Computed values

Calculations on C2H4 adsorbed on monolayer WSe2 (freestanding) (associative (non-dissociative) adsorption at 0.66 nm⁻²) with r2SCAN+rVV10 yield a shortest nonbonded C···Se distance between adsorbate C and surface Se of 3.60 Å, a largest Δr(C–H) upon adsorption of 0.002 Å and a largest change in C–C bond distance upon adsorption of 0.001 Å.